{"formula": "orthorhombic yttrium oxide (Y2O)", "sg": "Fddd, #70", "xc": "DFT (PBEsol)", "volume [Å³ per atom]": 19.4}
{"formula": "tetragonal barium magnesium arsenide (BaMg2As2)", "sg": "I4/mmm, #139", "xc": "PET-OMat-S (machine-learned potential)", "volume [Å³ per atom]": 26.4}
{"formula": "monoclinic AsIrSb", "sg": "P2_1/c, #14", "xc": "DFT (PBEsol)", "volume [Å³ per atom]": 19.6}
{"formula": "tetragonal Y3CuZnAg intermetallic", "sg": "I4/mmm, #139", "xc": "vdW-DF3-opt1", "volume [Å³ per atom]": 21.6}
{"formula": "tetragonal NiAl5 intermetallic", "sg": "P4/mmm, #123", "xc": "r²SCAN+rVV10", "volume [Å³ per atom]": 14.5}
{"formula": "monoclinic MoRu intermetallic", "sg": "C2, #5", "xc": "DFT (PBEsol)", "volume [Å³ per atom]": 14.4}
{"formula": "cubic molybdenum cobalt gallium sulfide (Mo4CoGaS8)", "sg": "F-43m, #216", "xc": "DFT (PBEsol)", "volume [Å³ per atom]": 16.8}
{"formula": "monoclinic yttrium pentaphosphide", "sg": "P2_1/m, #11", "xc": "PET-OMat-S+D3(BJ) (machine-learned potential)", "volume [Å³ per atom]": 19.4}
{"formula": "monoclinic Na2SSe3SnZn", "sg": "Cm, #8", "xc": "r2SCAN meta-GGA", "volume [Å³ per atom]": 25.2}
{"formula": "tetragonal WRu3 intermetallic", "sg": "I4/mmm, #139", "xc": "r2SCAN meta-GGA", "volume [Å³ per atom]": 14.1}
{"formula": "HfSn3S5Se3", "sg": "Pm", "xc": "PET-MAD-S 1.6+D3(BJ) (machine-learned potential)", "volume [Å³ per atom]": 24.1}
{"formula": "SrZnGa", "sg": "Imm2", "xc": "PET-MAD-S 1.6 (machine-learned potential)", "volume [Å³ per atom]": 23.6}
{"formula": "orthorhombic ordered Hf1.5Ti1.5Al", "sg": "Pmm2, #25", "xc": "PET-OMAD-S (machine-learned potential)", "volume [Å³ per atom]": 18.2}
{"formula": "cubic VRu2Zn intermetallic", "sg": "Fm-3m, #225", "xc": "SevenNet-0 (machine-learned potential)", "volume [Å³ per atom]": 13.6}
{"formula": "Pb4MgTe2SSe2", "sg": "I4mm", "xc": "HSE06 hybrid DFT", "volume [Å³ per atom]": 30.0}
{"formula": "triclinic Ti2FeIn intermetallic", "sg": "P-1, #2", "xc": "DFT (PBEsol)", "volume [Å³ per atom]": 16.2}
{"formula": "monoclinic scandium titanium arsenide (Sc5TiAs6)", "sg": "C2/m, #12", "xc": "DFT (PBEsol)", "volume [Å³ per atom]": 19.2}
{"formula": "hexagonal Zr3Fe2CoGa3 intermetallic", "sg": "P-6, #174", "xc": "DFT (PBEsol)", "volume [Å³ per atom]": 15.1}
{"formula": "Cs2RhF6", "sg": "P-3m1", "xc": "r2SCAN meta-GGA", "volume [Å³ per atom]": 18.4}
{"formula": "La4PtCu3", "sg": "Pmm2", "xc": "r2SCAN meta-GGA", "volume [Å³ per atom]": 25.2}
{"formula": "tetragonal lanthanum indium tin germanide (La4InSnGe4)", "sg": "P4/m, #83", "xc": "DFT (PBEsol)", "volume [Å³ per atom]": 25.4}
{"formula": "tetragonal AgAuLa4Ni8Sb6", "sg": "I-42m, #121", "xc": "r2SCAN meta-GGA", "volume [Å³ per atom]": 19.7}
{"formula": "tetragonal PtAg3 intermetallic", "sg": "I4/mmm, #139", "xc": "r2SCAN meta-GGA", "volume [Å³ per atom]": 16.6}
{"formula": "tetragonal cesium strontium cadmium arsenide (Cs2SrCdAs2)", "sg": "P-4m2, #115", "xc": "B3LYP", "volume [Å³ per atom]": 38.4}